First-principles data

| Formula | Space group | System | Functional | Remark | CBM effective mass [m_e] | expt. |
|---|---|---|---|---|---|---|
| 2H delafossite CuYO2 | - | at 3 gigapascals | GGA-PBE | - | 0.73 | - |
| h-boron nitride | - | - | non-SCC DFTB+LJ (tight binding) | - | 0.57 | - |
| rutile TiO2 | P42/mnm | +1.2% biaxial strain in the (110) plane | GFN1-xTB (tight binding) | - | 1.21 | unstrained TiO2 (anatase, I41/amd): electron mass 1 m_e (approximate) |
| tin monoxide (SnO) | - | isolated sheet | GGA-PBE | doubtful | 0.63 | - |